formula & case & method & remark & thermochemical threshold at 0 K [eV] \\
\hline
the gas-phase ion-pair formation e⁻ + RhF(OH) → Rh(OH)⁺ + F⁻ + e⁻ & - & CCSD(T)//ωB97X-D3(BJ) & not checked against measurements; a ground state's spin is unsure & 9.46 \\
dissociative electron ionisation of an isolated SbO2Br molecule giving neutral SbO2, Br⁺ and 2 outgoing electrons & - & r2SCAN-D4//ωB97X-D3(BJ) & not checked against measurements & 13.91 \\
dissociative electron ionisation of an isolated BOF2 molecule giving neutral BOF, F⁺ and 2 outgoing electrons & - & r2SCAN-D4//ωB97X-D3(BJ) & not checked against measurements & 20.86 \\
the gas-phase dissociative ionization e⁻ + BBr3(NCMe) → BBr3⁺ + MeCN + 2 e⁻ & NCMe: acetonitrile & CCSD(T)//ωB97X-D3(BJ) & not checked against measurements & 10.91 \\
dissociative (e,2e) ionization of gas-phase Ru(CO)(N2) to N2⁺ and neutral Ru(CO) & - & B2GP-PLYP-D3(BJ)//ωB97X-D3(BJ) & not checked against measurements & 16.48 \\
dissociative electron ionisation of an isolated RhHCl2 molecule giving neutral RhHCl, Cl⁺ and 2 outgoing electrons & - & ωB97M-V//ωB97X-D3(BJ) & not checked against measurements; a ground state's spin is unsure & 15.83 \\
Br⁻ formation from gaseous SeO2Br by electron-induced ion-pair dissociation, leaving SeO2⁺ & - & B2GP-PLYP-D3(BJ)//ωB97X-D3(BJ) & not checked against measurements & 8.63 \\
gas-phase dissociative ionization e⁻ + n-C6H14 → nBu⁺ (rearranged) + C2H5 + 2 e⁻ & parent molecule: hexane & B2GP-PLYP-D3(BJ)//ωB97X-D3(BJ) & this method's mean absolute error is over its lab check's limit & 10.66 \\
the gas-phase dissociative electron attachment e⁻ + AsH2(SMe) → AsH2⁻ + SMe & - & ωB97M-V//ωB97X-D3(BJ) & not checked against measurements & 1.24 \\
EI fragmentation VBr + e⁻ → Br⁺ + V + 2e⁻ in the gas phase & - & CCSD(T)//ωB97X-D3(BJ) & not checked against measurements; includes a large, rough spin-orbit shift; a ground state's spin is unsure & 15.23 \\
gas-phase ion-pair formation e⁻ + AlCpCl → AlCl⁺ + Cp⁻ + e⁻ & - & PBE0-D3(BJ)//ωB97X-D3(BJ) & not checked against measurements & 9.15 \\
gas-phase negative ion formation via e⁻ + BFCl → BCl + F⁻ & - & r2SCAN-D4//ωB97X-D3(BJ) & not checked against measurements & 2.49 \\